Calculated properties

crystal & symmetry & case & method & remark & result & measured \\
\hline
CaH4O6Se & C2/c, No. 15 & - & LAK & - & calculated largest energy gap near the Fermi level 5.067 eV; calculated energy separation between the highest filled and lowest empty states 5.067 eV & - \\
Mo3SSe7W & P3m1, No. 156 & neutral selenium vacancy (site 2 of 7), periodic cell with 36 atoms & HSE06 & - & calculated largest energy gap near the Fermi level 1.087 eV; calculated energy separation between the highest filled and lowest empty states 1.087 eV & - \\
CdMgSeTe & R3m, No. 160 & - & HSE06 & - & lattice constant a 4.434 angstrom; lattice constant c 21.77 angstrom; theoretical density 4.615 g/cm3; average nearest-neighbour interatomic distance 2.688 angstrom; shortest nearest-neighbor distance 2.650 angstrom & - \\
Hf-V-Co compound Hf2V3Co & R-3m, No. 166 & neutral interstitial boron, 24 atoms per supercell, pure elements as reference & r²SCAN & - & energy of formation 0.30 eV & - \\
Ta5Ni8 & R-3m & (10-11) surface, 12.2 Å film & r²SCAN & - & average nearest-neighbour interatomic distance 2.448 angstrom; height difference between the highest and lowest nuclei in the film 11.58 angstrom; shortest nearest-neighbor distance 2.267 angstrom & - \\
(1 0 0) Ag2Se3Si surface & Cmc21, No. 36 & d_slab = 6.0 Å & PBEsol & - & conduction band minimum below the vacuum level 3.94 eV & - \\
Sc2V3O8 & C2/m & - & vdW-DF & - & density of states within about 0.4 eV of the Fermi energy 0.446 states/eV per atom; spin polarisation in the vicinity of the Fermi level 91.36 %; max. atomic spin moment m_s 1.607 μB & - \\
HfRu2Ge & Fm-3m & (110) surface, 6.6 Å film & HSE12s & - & E_vac − E_F 4.14 eV & - \\
Pu-Pt-In compound Pu2Pt2In & P4/mbm, No. 127 & (1 0 0) face, d_slab = 11.3 Å & r²SCAN & not the ground state; doubtful: it includes the strain energy of another functional's geometry & surface energy 1.29 J m⁻² & - \\
Fe-Pt-Mn-Ni compound Fe3Pt6Mn2Ni & C2/m, No. 12 & - & r²SCAN & not the ground state & density of states within about 0.4 eV of the Fermi energy 0.603 states/eV per atom; spin polarisation in the vicinity of the Fermi level -56.01 %; Voigt–Reuss–Hill shear modulus 83.01 GPa; E_Hill 219.3 GPa; max. atomic spin moment m_s 4.071 μB; ΔH_mix relative to FePt2Ni (P4/mmm) and FePt2Mn (P4/mmm) 11.75 meV/atom & - \\
La-Cu compound La3Cu & Pnma, No. 62 & - & HSE06 & - & density of states within about 0.4 eV of the Fermi energy 0.949 states/eV per atom & - \\
Sr2NiPoO6 & C2/m & S substituting for O (5-fold site), 1 in 18 & HSE06 & - & ΔE_sub 2.47 eV & - \\
CaCl2 & P42/mnm & Y substituting for Ca, 1 in 8 & rMS-RPBEl & - & calculated largest energy gap near the Fermi level 5.124 eV; calculated energy separation between the highest filled and lowest empty states 0.650 eV & undoped CaCl2 (Pnnm): band gap 10.5 eV (single crystal, XPS and quantum yield) \\
(0 0 1) RuSeTe surface & P213, No. 198 & d_slab = 6.2 Å & HSE06 & - & conduction band minimum below the vacuum level 3.81 eV & - \\
lanthanum zinc nickel germanide LaZnNiGe2 & I-4m2, No. 119 & (1 0 0) face, d_slab = 8.3 Å & r²SCAN & - & average nearest-neighbour interatomic distance 2.538 angstrom; height difference between the highest and lowest nuclei in the film 6.976 angstrom; shortest nearest-neighbor distance 2.366 angstrom & - \\
BaPt4As6 & C2/c & Si substituting for As (site 1 of 3), 8.33% Si & r²SCAN & - & lattice constant a 8.751 angstrom; b 8.361 angstrom; lattice constant c 12.05 angstrom; average distance from the dopant site to its 4 nearest neighbors 2.442 angstrom; volumetric strain based on volume per atom -0.413 % & - \\